Mn/Cu(111) (single adatom, B step, triangular microfacet) by transition-state theory on PBEsol with r²SCAN+rVV10's prefactor (remark: the same calculation in r2SCAN+rVV10 missed its lab check on barriers) → rate per path of descending the step by a hop (25 °C) 320 s⁻¹, rate per path of descending the step by a hop (100 °C) 30000 s⁻¹, rate per path of descending the step by a hop (250 °C) 5.1e+06 s⁻¹, rate per path of descending the step by a hop (400 °C) 8.9e+07 s⁻¹